DFT results

## orthorhombic Ge1 Ni1 Pd1 Y2 (Imm2)
PBEsol results
cell volume per atom: 18.8 Å3/atom

## tetragonal Nb1 O8 Sc2 V1 (I4̄m2)
AK13 results
electron band mass: 1.49 mₑ

## monoclinic Cr1 Fe1 Pt2 (C2/m)
r2SCAN results
remark: doubtful: it includes the strain energy of another functional's geometry
E − E(Pmm2 ordering): 4.746 meV/atom

## tetragonal Cl4 Cs1 H2 K1 (I422)
OFR2 results
electron band mass: 0.45 mₑ

## TlSe-type In₀.₅Ga₀.₅Se, initial space group I4cm
HSE06 results
calculated bandgap energy: 0.00 eV

## TaRu (P4/mmm), +0.75% uniaxial strain along [001]
PET-OMat-S (machine-learned potential) results
strain energy E_s: 0.617 meV/atom
tension-positive uniaxial stress: 1.651 GPa

## rhombohedral F30 O6 Se7 (R3̄)
r²SCAN+rVV10 results
calculated E_g (direct): 2.667 eV

## Sc4SiO8 (C2/m)
r2SCAN results
mean distance between the Sc site and its first-shell neighbors: 2.123 Å

## monoclinic Ba2 Ir3 O8 (C2/m), biaxially strained by +1.2% in the (001) plane
PBEsol results
remark: doubtful: the average over energy may be far from the value at the Fermi level itself, and can even change the other way
DOS within ~0.4 eV of E_F: 0.469 states/eV per atom

## monoclinic Mg1 Sc2 Se2 Te2 (C2)
HSE06 results
Debye temperature Θ_D from the average sound velocity: 153.1 K

## monoclinic C₆HF₂N₃O₆ (C2), P = 1.5 GPa
HSE06+D3 results
cell volume per atom: 11.5 Å3/atom

## trigonal Be3 Hg2 S8 Zn3 (P3m1)
PBEsol results
directional harmonic mean hole mass ⟨1/m_h*⟩⁻¹: 0.697 mₑ

## NiPbCl6 (R-3)
optB88-vdW results
calculated E_g (direct): 0.463 eV

## rhombohedral Ca1 F6 Re1 (R3̄), uniaxial [0001] strain of -0.8%
B1WC results
remark: doubtful: the cell may not be fully relaxed
lowest photon energy hν with α ≥ 10 μm⁻¹: 7.609 eV
589 nm reflectivity: 3.218 %
n at 589 nm: 1.437
n at 193 nm: 1.582
193 nm extinction coefficient: 0.002

## tetragonal Pd2 Si3 Zr1 (I4/mmm), constrained to the ZrNi₂Si₃ lattice
vdW-DF-cx results
DOS within ~0.4 eV of E_F: 0.310 states/eV per atom

## tetragonal Mo3 Pt5 (P4/mmm)
vdW-DF-cx results
remark: doubtful: it includes the strain energy of another functional's geometry
E_form: -0.34 eV per atom